Calculations on P63mc GaN containing 1.2×10²¹ cm⁻³ of Zr_Ga substitutional defects (2.78% of Ga sites) (without spin-orbit coupling, periodic arrangement of neutral dopant atoms, undoped bulk r2SCAN cell dimensions) with LAK on r2SCAN geometries (remark: not checked against measurements) yield a mean position of the second-lowest Zr d resonance in the conduction band with respect to the valence band top of 4.92 eV, an E<sub>min</sub> − E<sub>VBM</sub> of the second-lowest Zr d level in the conduction band of 4.68 eV, an E<sub>top</sub> of the second-lowest Zr d conduction-band level − E<sub>VBM</sub> of 5.26 eV, an occupation of the second Zr d level from the bottom within the conduction band of 0.0 % and a Zr weight of the second-lowest Zr d level in the CB of 38 %.